| Formula | Method | Remark | Distance to the nearest Cu atom (at the step's foot) [Å] | Bader charge (at the step's foot) [e] | Magnitude of its Hirshfeld spin moment (at the step's foot) [μB] |
|---|---|---|---|---|---|
| a single Rh adatom at a close-packed step of Cu(100) | r2SCAN+rVV10 | the adatom is metastable, as it's lower once it enters or rearranges the surface | 2.44 | -0.31 | 0.00 |